Simulation summary

formula	space group	functional	bulk modulus [GPa]
LiTmS2	R-3m	PBE	50
YTiGe (yttrium titanium germanide)	P4/nmm	PBE	87